Crystal  Case  Functional  Remark  Result
isolated slab with 4 metal-atom layers built from bulk antipolar Pbca HfO2 in the (001) orientation  indexed on a 10.0 × 5.2 × 5.0 Å cell, bare  r²SCAN+rVV10  not checked against measurements; the k-mesh can miss a band edge  electron affinity (from the bulk band edge, mean of both faces) 1.84 eV
a free-standing (011) film of 8 cation layers cut from non-polar orthorhombic (Pbcn) ZrO2  indexed on a 5.0 × 5.6 × 5.2 Å cell, with 2 H2O taken up on each face per 38 Å² cell  r²SCAN+rVV10  not checked against measurements; the Pbcn crystal isn't quite a minimum; it may have no barrier to the lower form; sensitive to the arrangement of H; only metastable; the k-mesh can miss a band edge  electron affinity (from the bulk band edge, mean of both faces) 2.13 eV
a free-standing (011) film of 5 cation layers cut from non-polar orthorhombic (Pbcn) Hf0.5Zr0.5O2  indexed on a 4.9 × 5.7 × 5.2 Å cell, Hf and Zr in alternate planes, bare  r²SCAN+rVV10  not checked against measurements; it may have no barrier to the lower form; only metastable; the k-mesh can miss a band edge  electron affinity (from the bulk band edge, face with the higher vacuum level) 1.75 eV; electron affinity (from the bulk band edge, face with the lower vacuum level) 1.46 eV